DFT results

compound & space group & theory & remark & top optical phonon [cm-1] \\
\hline
ZrCuSi2 & P4/nmm, No. 129 & PET-OMat-S (machine-learned potential) & without LO-TO splitting & 350 \\